Formula & Symmetry & Case & Functional & Remark & Result \\
\hline
Hg2Pb2AsP2Sb & C2, #5 & fixed Cd2Pb2AsP2Sb cell & r2SCAN & - & DOS within ~0.2 eV of EF 0.091 states/eV per atom \\
HfNiP & P-6m2 & -2.4% biaxial strain in the (0001) plane & HSE06 & - & DOS within ~0.2 eV of EF 0.401 states/eV per atom; ⟨vF⟩ 5.703 10⁵ m/s; strain energy 24.85 meV/atom; average in-plane stress (tensile positive) -11.85 GPa \\
Nb2V3Fe & R-3m, #166 & - & LDA & - & DOS within ~0.2 eV of EF 0.992 states/eV per atom \\
Ta3VC2Si2 & Pm & - & LDA (VWN) & doubtful: the average over energy may be far from the value at the Fermi level itself, and can even change the other way & DOS within ~0.2 eV of EF 0.497 states/eV per atom \\